DFT results

* bare (10-10)-oriented β-Si<sub>3</sub>N<sub>4</sub> surface, surface Si atom (bonded to 3 N, and to C of the adsorbate; 0.4 Å above the adsorbate-free surface's top heavy atom) beside intact adsorbed acetic acid, coverage 0.76 × 10¹⁴ cm⁻²: r2SCAN ΔSCF on r2SCAN+rVV10 geometries (remark: its lab check passed, but had no case like this; at best metastable, as a reacted form is lower; a bond of the surface opens) Si 2p3/2 core-level binding energy (CLBE, from the surface's pre-adsorption vacuum level, aligned to one measured peak) 107.03 eV, Si 2p3/2 binding energy shift relative to the substrate peak -0.35 eV, initial-state term of ΔE<sub>B</sub>(Si 2p3/2) relative to the substrate line -0.39 eV, final-state term of ΔE<sub>B</sub>(Si 2p3/2) relative to the substrate peak 0.04 eV
* clean silicon (111) surface with its 2×2 adatom–rest-atom reconstruction, surface Si atom (bonded to 4 Si; 1.9 Å below the adsorbate-free surface's top heavy atom; one of 2 alike) beside reacted AlMe3 (split into C2H6Al (on Si) and CH3 (on Si)), coverage 0.65 × 10¹⁴ cm⁻²: r2SCAN ΔSCF on r2SCAN+rVV10 geometries (remark: its lab check passed, but had no case like this; the real surface's full reconstruction is left out; other products may be lower) Si 2p3/2 core-level binding energy (CLBE, from the surface's pre-adsorption vacuum level, aligned to one measured peak) 104.05 eV, Si 2p3/2 binding energy shift relative to the substrate peak -0.03 eV, initial-state term of ΔE<sub>B</sub>(Si 2p3/2) relative to the substrate line -0.06 eV, final-state term of ΔE<sub>B</sub>(Si 2p3/2) relative to the substrate peak 0.03 eV
* a-SiO<sub>2</sub> (4.1 F/nm²), surface Si atom (bonded to 4 O, and to C of the adsorbate; 2.9 Å below the adsorbate-free surface's top heavy atom) beside intact adsorbed 1,3-dimethylimidazol-2-ylidene, coverage 0.69 × 10¹⁴ cm⁻²: r2SCAN ΔSCF on r2SCAN+rVV10 geometries (remark: its lab check passed, but had no case like this; one small patch, and a learned potential made the glass; the surface is metastable, as it has a lower form) Si 2p3/2 core-level binding energy (CLBE, from the surface's pre-adsorption vacuum level, aligned to one measured peak) 108.92 eV, Si 2p3/2 binding energy shift relative to the substrate peak -0.59 eV, initial-state term of ΔE<sub>B</sub>(Si 2p3/2) relative to the substrate line -0.19 eV, final-state term of ΔE<sub>B</sub>(Si 2p3/2) relative to the substrate peak -0.40 eV